| Compound | Symmetry | System | Theory | Remark | Result |
|---|---|---|---|---|---|
| TaNbSi2C4 | No. 156 | (1,1) superlattice | DFT-PBEsol | - | electronic DOS in a window of about ±0.4 eV centered on the Fermi energy 0.367 states/eV per atom; maximum phonon frequency at Γ (simulation cell) 719.4 cm⁻¹ |
| NbVO4 | No. 65 | (1,1) superlattice | DFT (LDA) | - | electronic DOS in a window of about ±0.4 eV centered on the Fermi energy 0.562 states/eV per atom; spin polarisation of the electronic states near the Fermi level 72.11 %; maximum site-projected spin moment 1.185 Bohr magnetons |
| FeNiB2 | No. 26 | - | DFT-PBE | - | electronic DOS in a window of about ±0.4 eV centered on the Fermi energy 0.403 states/eV per atom |
| fcc Ir | No. 225 | - | WC+SOC | - | electronic DOS in a window of about ±0.4 eV centered on the Fermi energy 1.010 states/eV per atom |
| MoWGe2Si2 | Aem2 | 2 + 2 superlattice | DFT-PBEsol | - | electronic DOS in a window of about ±0.4 eV centered on the Fermi energy 0.183 states/eV per atom |
| ZrAlFe4 | No. 216 | (1,1) superlattice | LDA (VWN) | - | electronic DOS in a window of about ±0.4 eV centered on the Fermi energy 0.878 states/eV per atom; spin polarisation of the electronic states near the Fermi level -4.83 %; maximum site-projected spin moment 1.515 Bohr magnetons |
| HfZrCo4 | F-43m | 1 + 1 superlattice | TPSS | - | electronic DOS in a window of about ±0.4 eV centered on the Fermi energy 1.265 states/eV per atom |
| Pt2BiSn | P-6m2 | - | WC | - | electronic DOS in a window of about ±0.4 eV centered on the Fermi energy 0.436 states/eV per atom |
| HfTiZr2N4 | No. 10 | (2,2) superlattice | optB86b-vdW | - | electronic DOS in a window of about ±0.4 eV centered on the Fermi energy 0.365 states/eV per atom |
| L10 PdPt | - | (1,1) superlattice | DFT (LDA) | doubtful | electronic DOS in a window of about ±0.4 eV centered on the Fermi energy 1.482 states/eV per atom |
| MnP-type PdSi | Pnma | - | LAK | - | electronic DOS in a window of about ±0.4 eV centered on the Fermi energy 0.244 states/eV per atom |
| ZrMoN2 | No. 187 | - | DFT (LDA) | - | electronic DOS in a window of about ±0.4 eV centered on the Fermi energy 0.513 states/eV per atom |